With transition-state theory on rev-vdW-DF2//r²SCAN+rVV10, we obtain for tetrakis(ethylmethylamido)hafnium adsorbed on chlorinated monoclinic HfO2(-111) surface with 2.3 terminal and 6.9 bridging Cl atoms per nm² (surface cell area 1.31 nm², p = 10 Pa) (remark: not checked against measurements; includes the strain of a crowded layer) a log₁₀ of the equilibrium fractional surface coverage of the undissociated molecule at 250 °C, reactions excluded of -9.2.
Calculations on H2 adsorbed on methylated amorphous SiO2 (a model of SiOCH), with 2.8 Si-CH3 and 1.4 OH per nm², carrying the product of O-H* + Ru(dmpd)2 → O-Ru(dmpd)* + Hdmpd (1.45 nm² cell, gas at 10 Pa) with transition-state theory on optB88-vdW//r²SCAN+rVV10 (remark: not checked against measurements; one patch of a glass that a learned potential made; the precursor's own reaction is doubtful; the slab may have a lower form) yield a log₁₀ of the equilibrium fractional surface coverage of the undissociated molecule at 250 °C, reactions excluded of -6.3.
Calculations on tetrakis(dimethylamido)hafnium adsorbed on a full inhibitor layer of bis(dimethylamino)dimethylsilane (bound by SiMe2(NMe2)2 → SiC4H12N* + C2H6N*; 1.3 per nm²), less one molecule per cell, on bare cubic TaN(100), distorted (1.54 nm² cell, gas at 10 Pa) with transition-state theory on rev-vdW-DF2//r²SCAN+rVV10 (remark: not checked against measurements; its electronic state is in doubt; the ideal slab's distortion is peculiar to this cell; with estimated vibrations) yield a log₁₀ of the equilibrium fractional surface coverage of the undissociated molecule at 250 °C, reactions excluded of 0.0.
Calculations on tricarbonyl(trimethylenemethane)ruthenium adsorbed on a full inhibitor layer of (tert-butyl)(dimethylamino)dimethylsilane (bound by SiMe2(tBu)(NMe2) → SiC8H20N* + ½ H2; 1.9 per nm²), less one molecule per cell, on Ru(0001) (clean surface) (surface cell area 1.57 nm², p = 10 Pa) with transition-state theory on r²SCAN+rVV10 (remark: not checked against measurements; with estimated vibrations) yield a log₁₀ of the equilibrium fractional surface coverage of the undissociated molecule at 250 °C, reactions excluded of 0.0.
With transition-state theory on HSE06-D3(BJ)//r²SCAN+rVV10, we obtain for MoO2Cl2 adsorbed on a full inhibitor layer of ethanol (bound by EtOH + OH* → C2H5O* + H2O; 3.4 per nm²), less one molecule per cell, on a-MoO3 with 4.1 OH/nm² (Mo native oxide model) (surface cell area 1.46 nm², p = 10 Pa) (remark: not checked against measurements; one patch of a glass that a learned potential made; with estimated vibrations) a log₁₀ of the equilibrium fractional surface coverage of the undissociated molecule at 400 °C, reactions excluded of -8.8.
With transition-state theory on optB88-vdW//r²SCAN+rVV10, we obtain for MoCl5 adsorbed on a full inhibitor layer of CF3C2H4SH (bound by CF3C2H4SH → C3H4SF3* + ½ H2; 5.9 per nm²) on Mo(110) (clean surface) (surface cell area 1.54 nm², p = 10 Pa) (remark: not checked against measurements; with estimated vibrations) a log₁₀ of the equilibrium fractional surface coverage of the undissociated molecule at 400 °C, reactions excluded of -9.6.
Calculations on MoOF4 adsorbed on a full inhibitor layer of bis(dimethylamino)dimethylsilane (bound by SiMe2(NMe2)2 → SiC4H12N* + C2H6N*; 1.3 per nm²) on W(110) (clean surface) (surface cell area 1.48 nm², p = 10 Pa) with transition-state theory on rev-vdW-DF2//r²SCAN+rVV10 (remark: not checked against measurements; with estimated vibrations) yield a log₁₀ of the equilibrium fractional surface coverage of the undissociated molecule at 400 °C, reactions excluded of -5.6.
With transition-state theory on r²SCAN+rVV10, we obtain for H2 adsorbed on a full inhibitor layer of 1-hexyne (bound by BuCCH → C6H9* + ½ H2; 5.6 per nm²) on bare TiN(100) surface (surface cell area 1.78 nm², p = 10 Pa) (remark: this method missed its lab check on layers' densities and losses; may be too slow, as its settled product isn't used) a log₁₀ of the equilibrium fractional surface coverage of the undissociated molecule at 250 °C, reactions excluded of -7.3.
Calculations on bis(ethylcyclopentadienyl)ruthenium adsorbed on (0001)-oriented β-Si3N4 surface functionalized with chlorine at 6.0 atoms/nm² and NH at 6.0 groups/nm² (surface cell area 1.50 nm², p = 10 Pa) with transition-state theory on ωB97M-V//r²SCAN+rVV10 (remark: not checked against measurements) yield a log₁₀ of the equilibrium fractional surface coverage of the undissociated molecule at 250 °C, reactions excluded of -7.6.
Calculations on (cyclopentadienyl)trimethoxohafnium adsorbed on a full inhibitor layer of aniline (bound by aniline → C6H6N* + ½ H2; 5.4 per nm²) on Cu(111) (clean surface) (surface cell area 1.48 nm², p = 10 Pa) with transition-state theory on optB88-vdW//r²SCAN+rVV10 (remark: not checked against measurements; with estimated vibrations) yield a log₁₀ of the equilibrium fractional surface coverage of the undissociated molecule at 250 °C, reactions excluded of -8.7.
Calculations on H2 adsorbed on Si(100)-(2×1), with one H on each dimer atom, carrying the product of Si-H* + MoO2Cl2 → Si-MoO2Cl* + HCl (with one of its O inserted into a bond of the surface) (1.18 nm² cell, gas at 10 Pa) with transition-state theory on r²SCAN+rVV10 (remark: not checked against measurements; a structure isn't fully relaxed; the precursor's own reaction is doubtful) yield a log₁₀ of the equilibrium fractional surface coverage of the undissociated molecule at 250 °C, reactions excluded of -9.1.
Calculations on MoO2Cl2 adsorbed on a full inhibitor layer of octylphosphonic acid (bound by OctPO3H2 → OctPO3H2*; 4.5 per nm²), less one molecule per cell, on amorphous Al2O3 with 7.2 OH per nm² (1.11 nm² cell, gas at 10 Pa) with transition-state theory on HSE06-D3(BJ)//r²SCAN+rVV10 (remark: not checked against measurements; one patch of a glass that a learned potential made; the reference layer relaxed to a lower form; the slab has a lower form; with estimated vibrations) yield a log₁₀ of the equilibrium fractional surface coverage of the undissociated molecule at 400 °C, reactions excluded of -7.0.
Calculations on tricarbonyl(trimethylenemethane)ruthenium adsorbed on a full inhibitor layer of ethanol (bound by EtOH + OH* → C2H5O* + H2O; 4.5 per nm²), less one molecule per cell, on hydroxylated monoclinic ZrO2(-111), with 4.5 bridging OH per nm² (1.33 nm² cell, gas at 10 Pa) with transition-state theory on ωB97M-V//r²SCAN+rVV10 (remark: not checked against measurements; with estimated vibrations) yield a log₁₀ of the equilibrium fractional surface coverage of the undissociated molecule at 250 °C, reactions excluded of -4.7.
Calculations on tetrakis(dimethylamido)hafnium adsorbed on a full inhibitor layer of 3-hexyne (bound by hexyne + H* → C6H11*; 2.7 per nm²) on amorphous WO3 with 4.1 OH/nm² (model of the native oxide on W) (surface cell area 1.46 nm², p = 10 Pa) with transition-state theory on HSE06-D3(BJ)//r²SCAN+rVV10 (remark: not checked against measurements; a structure isn't fully relaxed; one patch of a glass that a learned potential made; with estimated vibrations) yield a log₁₀ of the equilibrium fractional surface coverage of the undissociated molecule at 250 °C, reactions excluded of -9.3.
Calculations on H2 adsorbed on wurtzite CoO(0001) with 5.7 bridging OH per nm² (a model of cobalt's native oxide), carrying the product of Ru(dmbd)(CO)3 → Ru(dmbd)(CO)2* + CO (surface cell area 1.40 nm², p = 10 Pa) with transition-state theory on rev-vdW-DF2//r²SCAN+rVV10 (remark: not checked against measurements; this method nearly closes the oxide's gap) yield a log₁₀ of the equilibrium fractional surface coverage of the undissociated molecule at 250 °C, reactions excluded of -8.1.